According to HSE06 on r²SCAN geometries, a Ga atom (bonded to 4 O; 3.63 Å from the defect) at an O vacancy holding two H (charge 0; as two H on metals; the missing O was bonded to 3 Zn; nearest metals Zn at 1.6 Å, Zn at 2.1 Å, Zn at 2.3 Å, Zn at 3.1 Å and In at 3.7 Å) in amorphous InGaZnO4 (cooled at 270 K/ps) (remark: such values missed their lab check; a learned potential made the glass; the sign means little, as η is near 1) has a nuclear quadrupole coupling constant C_Q of ⁷¹Ga of 13.6 MHz.